* ordered Ba0.5Sr0.5AlGaO4 (space group No. 147): r2SCAN+D4 (remark: doubtful: the cell and its end members may not have kept one structure) energy of mixing from BaSrAl4O8 and BaSrGa4O8 in the P-31m structure 0.473 meV/atom
* V3W2 (space group Fmmm): r2SCAN+SOC density of states within about 0.4 eV of the Fermi level 1.033 states/eV per atom
* ordered Mg0.2Hg0.8S0.2Te0.8 (space group No. 44): MACE-MPA-0 (machine-learned potential) bulk modulus 37 GPa
* YNi2B2C (yttrium nickel borocarbide) (space group No. 139): CHGNet 0.3.0 (machine-learned potential) volume 10.9 Å³/atom
* La3In2 (space group Immm): DFT-HSE06 bulk modulus 42 GPa
* tungstenite (tungsten disulfide) (space group No. 194), [11-20], [0001] shear strain component = +2.25%: BEEF-vdW energy relative to the unstrained cell 0.177 meV/atom, shear stress 0.118 GPa
* Ca2OTe (space group No. 122): DFT-HSE06 theoretical smallest direct gap 3.571 eV
* AlRuBiLaO6 (space group No. 146), at p = 6 GPa: PBEsol+SOC density of states within about 0.2 eV of the Fermi level 0.439 states/eV per atom, largest spin moment on one atom 0.673 μB, largest orbital moment on one atom, in size 0.069 μB
* Al4BSb5 (space group No. 160): PET-MAD-S 1.6 (machine-learned potential) formation energy -0.03 eV/atom
* Bi2Pb3S6 (space group No. 166), in the unit cell of Pb3Bi2Se6: rVV10 lowest optical phonon at the zone centre (negative if imaginary) 13.16 cm⁻¹
* ordered Al0.5Ga0.5VO4 (space group No. 12): MS-B86bl hole mass (harmonic mean over directions) 1.932 m_e
* HfLi2I6 (space group No. 148): vdW-DF (remark: doubtful) mean electron effective mass 1.73 m_e
* ordered Hf0.5Ti0.5Cu2In (space group No. 123): PET-OMat-S (machine-learned potential) elastic constant C44 73.09 GPa, Poisson's ratio (Hill average) 0.323, longitudinal speed of sound in a polycrystal 4.386 km/s, transverse speed of sound in a polycrystal 2.241 km/s, elastic Debye temperature 297.8 K
* Al5Ag3 (space group No. 10): DFT-PBEsol lowest optical phonon at the zone centre (negative if imaginary) 76.07 cm⁻¹, electron-phonon coupling constant λ 0.389, electrons' mean free path at 300 K 13.06 nm
* ordered ScTe0.5S0.5 (space group No. 160), biaxially strained by +2% in the (11-20) plane: DFT-HSE06 theoretical band gap 0.00 eV
* ScZn2LiSe4 (space group No. 121), in the unit cell of LiZn2GaSe4: DFT-r2SCAN lowest optical phonon at the zone centre (negative if imaginary) 64.74 cm⁻¹
* Ga4Au4Sc2YLa (space group No. 12): DFT-PBEsol density of states within about 0.4 eV of the Fermi level 0.546 states/eV per atom, shear modulus (Hill average) 50.97 GPa, Young's modulus (Hill average) 131.1 GPa, highest zone-centre vibration of the computed cell 242.7 cm⁻¹, energy of mixing from YScAu2Ga2 and LaScAu2Ga2 in the P-3m1 structure 9.509 meV/atom, Poisson's ratio (Hill average) 0.286
* B19 AuTi (space group No. 51), ε_biax = -3% in the (100) plane, all other strains zero: PBEsol+DMFT largest lasting moment of a d shell in the paramagnet 0.489 μB, largest instantaneous moment of a d shell 1.720 μB, mass enhancement of the quasiparticles 1.521
* SnPb3O6 (space group No. 148), uniaxial strain ∥ [11-20]: -1%: r2SCAN+rVV10 volume 14.2 Å³/atom
* Nb2Ta2CN (space group No. 164), in the unit cell of Ta2Mo2CN: DFT-r2SCAN resistivity times mean free path, ρλ (along c) 10.33 10⁻¹⁶ Ω m²
* La4Se3O4 (space group No. 38), ε_biax = -2.4% in the (010) plane, all other strains zero: PET-MAD-S 1.6 (machine-learned potential) energy relative to the unstrained cell 13.68 meV/atom, mean in-plane stress, positive in tension -4.612 GPa
* CdAg5Sr (space group No. 119), in the unit cell of SrAg5In: HSE12s density of states within about 0.2 eV of the Fermi level 0.391 states/eV per atom
* IrLiRb2I6 (space group No. 164), at p = 1 GPa: DFT-r2SCAN volume 36.2 Å³/atom
* PdIrV (space group No. 194), in the unit cell of VIrCo: DFT-PBEsol (remark: without LO-TO splitting) highest zone-center phonon frequency 369 cm-1
* CuNi3Mn2 (space group No. 123): DFT-PBEsol density of states within about 0.4 eV of the Fermi level 0.983 states/eV per atom, shear modulus (Hill average) 96.38 GPa, Young's modulus (Hill average) 246.8 GPa, highest zone-centre vibration of the computed cell 291.6 cm⁻¹, largest spin moment on one atom 2.679 μB, Poisson's ratio (Hill average) 0.280
* AlOsMn (space group No. 129): DFT-HSE06 (remark: without LO-TO splitting) highest zone-center phonon frequency 402 cm-1
* ScFrTe2 (space group No. 194): DFT-r2SCAN (remark: without LO-TO splitting) highest zone-center phonon frequency 240 cm-1
* GeIn2Te4 (space group No. 166): rVV10 elastic constant C33 36.89 GPa, elastic constant C44 7.64 GPa, Poisson's ratio (Hill average) 0.348
* Zn2MgTe3 (space group No. 36): r2SCAN-L (remark: doubtful: it includes the strain energy of another functional's geometry) formation energy -0.68 eV/atom
* ZrWSi2 (space group No. 44): rMS-RPBEl volume 16.4 Å³/atom
* ilmenite-type magnesium metagermanate, uniaxial strain ∥ [0001]: -1%: r2SCAN+D3(BJ) lowest optical phonon at the zone centre (negative if imaginary) 209.1 cm⁻¹, mean electronic relative permittivity 3.373, long-wavelength refractive index (mean over directions) 1.837, birefringence (extraordinary less ordinary index) -0.086; vs experimental value: unstrained MgGeO3 (phase not stated): refractive index 1.755 (at 589 nm, middle principal value)
* ordered Mg0.5Hg0.5Se (space group No. 12): DFT-r2SCAN volume 25.3 Å³/atom